Task: estimate the r2SCAN result for Hf36Al18BN18 [P-6m2] (no spin).
Answer: energy of formation -1.1 eV/atom

Q: What does r2SCAN+rVV10 give for LaTh2As3 [Immm, no. 71]?
A: The energy of formation is -1.7 eV/atom.

Task: estimate the r2SCAN+rVV10 result for Sr4Sn2Se9 [Pbam, no. 55].
Answer: energy of formation -1.5 eV/atom

Task: estimate the r2SCAN result for LiSn2As3 [Cc].
Answer: energy of formation -0.3 eV/atom

Q: What does r2SCAN give for BaSrAlTaO6 [F-43m, no. 216]?
A: The energy of formation is -3.3 eV/atom.

Q: What does r2SCAN+U give for Li6Mn9O20 [P-1, no. 2]?
A: The energy of formation is -2.1 eV/atom.

Q: What does r2SCAN+U give for KBaFeO3 [Cmce, no. 64]?
A: The energy of formation is -2.2 eV/atom.

Q: What does r2SCAN give for Ca8H [Fm-3m] (no spin)?
A: The energy of formation is -0.1 eV/atom.

Q: What does r2SCAN+rVV10 give for BiInSe3 [R3m, no. 160]?
A: The energy of formation is -0.5 eV/atom.

Task: estimate the r2SCAN result for Ti3GeC [Cmcm].
Answer: energy of formation -0.9 eV/atom

Q: What does r2SCAN give for CaCu5In [R-3m, no. 166]?
A: The energy of formation is -0.2 eV/atom.

Task: estimate the r2SCAN result for PuHgBi2 [P4/nmm, no. 129].
Answer: energy of formation -0.4 eV/atom